DFT results

crystal; space group; case; method; remark; result
Mg2CdSn2S5; No. 139; -; PET-OMat-S (machine-learned potential); without LO-TO splitting; highest-frequency Γ mode without LO–TO splitting 299 cm-1
MgSc7; No. 187; -2.4% biaxial strain in the (0001) plane; PET-OMat-S (machine-learned potential); -; atomic volume 23.7 A^3/atom
beta-GaAlO3; -; -0.8% uniaxial strain along [100]; CHGNet 0.3.0+D3(BJ) (machine-learned potential); -; atomic volume 10.2 A^3/atom
SbBa3; No. 225; -; r²SCAN; doubtful; "mean nearest-neighbor separation 3.761 Å; lattice parameter along the a axis 8.686 Å; mean Ba-site bond distance (CN = 8) 3.761 Å"
Hf2Sn2S7Se; No. 8; -; GGA-PBEsol; -; atomic volume 23.1 A^3/atom
Pb3SnRu2O9; No. 123; +1.5% biaxial strain in the (001) plane; PET-OMat-S (machine-learned potential); -; atomic volume 13.4 A^3/atom
Cd2ZnCl6; -; two-dimensional structure; GGA-PBE; -; EA 3.95 eV
KNaCl2; No. 164; -0.75% biaxial strain in the (0001) plane; GGA-PBE; -; (0001) out-of-plane strain 0.364 %